Formula  Space group  Functional  Result
Sc₃SiS₂  Immm, #71  r2SCAN  highest phonon energy 46 meV
Ca₃NbN₃  Cmcm, #63  r2SCAN  mean on site force constant (Ca) 110 N/m; mean on site force constant (Nb) 457 N/m; mean on site force constant (N) 175 N/m